DFT results

| Crystal | Space group | Theory | Electron-phonon coupling λ |
|---|---|---|---|
| Y4SiAs2Br | I4/mmm | linear response in PBEsol | 0.20 |